ωB97X-D3(BJ) run on TS of the protolysis SiH2I2(g) + CH3SH(g) → SiH2ISCH3(g) + HI(g), singlet PES finished: H-I distance (forming bond) = 2.18 Å, H-I Mayer bond order (forming bond) = 0.27